1. baddeleyite-type HfO2, defect pair of C on the O site and a vacancy on the O sublattice, charge state +4, on 4-fold and 3-fold coordinated O sites, C1 symmetry: RPBE at r2SCAN's lattice average C–O bond length over 2 bonds to the defect C 1.504 angstrom
2. low quartz (SiO2), defect pair of C on the Si site and an interstitial Cu atom, charge state +1, C2 symmetry: r²SCAN (remark: the structure may be metastable in r2SCAN) average C–O bond length over 2 bonds to the defect C 1.356 angstrom, total spin magnetic moment 0 μ_B
3. m-ZrO2, defect pair of C on the O site and Mg on the Zr site, q = +2, 3-coordinate O site, point group C1: HSE06 at r2SCAN's lattice average C–O bond length over 2 bonds to the defect C 1.308 angstrom
4. HfZrO4 (Pc), C on O's site, polar orthorhombic phase, Hf and Zr in alternate (001) planes, charge +2, at a 4-fold site of O, C1 symmetry: r²SCAN average C–O bond length over 2 bonds to the defect C 1.485 angstrom, total spin magnetic moment 0 μ_B